## MnS (P6_3mc, #186)
PBEsol+DMFT results
remark: not the ground state
maximum long-time d-shell magnetic moment in the paramagnetic phase: 4.804 Bohr magnetons
maximum short-time (τ = 0) d-shell moment: 4.824 Bohr magnetons

## Sn2Rh (Cmce, #64), -1% uniaxial strain along [100]
PBEsol+DMFT results
maximum long-time d-shell magnetic moment in the paramagnetic phase: 0.020 Bohr magnetons
maximum short-time (τ = 0) d-shell moment: 1.130 Bohr magnetons
quasiparticle mass enhancement 1/Z: 1.048

## Mn2Pd3Fe3 (Pmmm, #47), -0.8% biaxial strain in the (001) plane
PBEsol+DMFT results
remark: not the ground state
maximum long-time d-shell magnetic moment in the paramagnetic phase: 3.852 Bohr magnetons
maximum short-time (τ = 0) d-shell moment: 3.954 Bohr magnetons

## NbLuN2 (P6_3/mmc, #194)
PBEsol+DMFT results
maximum long-time d-shell magnetic moment in the paramagnetic phase: 0.000 Bohr magnetons
maximum short-time (τ = 0) d-shell moment: 1.579 Bohr magnetons